{"formula": "Al5GaNAs5", "sg": "P3m1", "xc": "DFT (PBEsol)", "remark": "doubtful: the cell is unstable against strain in DFT", "C11 [GPa]": 53.80, "C12 [GPa]": 129.3, "C13 [GPa]": 44.66, "C33 [GPa]": 162.8, "C44 [GPa]": 31.83}